r2SCANh gives In substituting for Sn in normal spinel Mg2SnO4 (space group Fd-3m) (1 in 4) a theoretical largest eigenvalue gap in the neighborhood of the Fermi level of 2.890 eV, a theoretical gap between the highest occupied and lowest unoccupied levels of 0.000 eV, a net spin magnetic moment per cell of 1 Bohr magnetons and a maximum local spin moment of 0.195 Bohr magnetons.

LDA (VWN) gives the (111) surface of Co (space group Fm-3m) (10.0 Å film) (remark: doubtful: it includes the strain energy of another functional's geometry) a surface energy σ of 2.74 J m-2. In the lab, Co (Fm-3m) shows a mean surface energy of 2.282 J/m² (high temperature, near melting point).

PBEsol predicts that SnSi7 (space group Cm, monoclinic) has a cell volume per atom of 21.6 Å³ per atom.

PBE gives the chalcopyrite ZnSnSb2(110) surface (6.8 Å film) a surface energy σ of 0.45 J m-2.

LDA gives Bi substituting for Si in YScSi2O7 (space group C2) (1 in 6) (remark: doubtful: it includes the strain energy of another functional's geometry) a substitutional energy of 8.18 eV.

PBE gives a S substitutional on As (S_As) (site 4 of 5) in InGa5PAs5 (space group P3m1, trigonal) (1 in 15) (remark: doubtful: it includes the strain energy of another functional's geometry) a substitutional energy of 0.12 eV.

PBEsol predicts that the Ba2LaTaO6(010) surface (space group C2/m, monoclinic) (12.3 Å film) has an EA of 1.85 eV.

LDA gives the SrMn2P2(11-20) surface (space group P-3m1, trigonal) (7.5 Å film) a net magnetization of 0.80 μB per atom.